Simulation summary

AlₓGa₁₋ₓN (x = 0.8125)–AlₓGa₁₋ₓN (x = 0.3125) heterointerface, coherently strained to (0001)-oriented AlN | HSE06+SOC (remark: this method failed a lab check: barrier for holes) | valence band step from Al₀.₃₁₂₅Ga₀.₆₈₇₅N to Al₀.₈₁₂₅Ga₀.₁₈₇₅N -0.524 eV